| Compound | Symmetry | System | Functional | Remark | Result |
|---|---|---|---|---|---|
| Ta2Ru3 | P-1 | - | r²SCAN | - | total magnetic moment per atom 0.00 Bohr magnetons per atom |
| Pd₈Si | I4/mmm | (301) face | r²SCAN | - | vacuum work function 5.05 eV |
| CoBaN | Cmcm | double counting: following, bands: r2scan, kelvin: 600 | r2SCAN+DMFT at 600 K, paramagnetic | - | DMFT-calculated electronic gap of the paramagnet 0.0 eV |
| V₂Ba₃O₇ | I4/mmm | - | r²SCAN | - | mean atomic volume 13.8 Å^3/atom |
| CuMoO4-III | P-1 | (11-1) surface | r²SCAN | - | surface energy 0.40 J m⁻² |
| BeCN2 | P63cm | - | r2SCAN+rVV10 | - | mass density 2.53 g/cc; E_coh 5.94 eV atom⁻¹ |
| OsZrSi | P-62m | - | r²SCAN | - | heat of formation -0.90 eV atom⁻¹ |
| Ni₃Sm₅C | P2₁/m | - | r²SCAN | 4f levels left out | computed bandgap energy 0.00 eV |
| CrTmGe | P-62m | - | r²SCAN | - | mean atomic volume 19.5 Å^3/atom |
| Al₂Be₃C₃ | R3m | - | r²SCAN | - | total magnetic moment per atom 0.00 Bohr magnetons per atom |
| Fe₁₁Ho₃B₄ | P6/mmm | - | r²SCAN | - | mean atomic volume 12.6 Å^3/atom |
| Co₉NbTa₂ | P-3m1 | (10-11) face | r²SCAN | - | vacuum work function 4.54 eV |